Computed values

Compound; Case; Method; Remark; Segregation energy relative to a substitutional site in bulk Ru (negative = favorable segregation) [eV]
hcp-Ru STGB (11-23)[1-100] with P solute; most stable interstitial segregation site, A = 0.83 nm² per solute atom; r²SCAN; this method missed its lab check; -1.62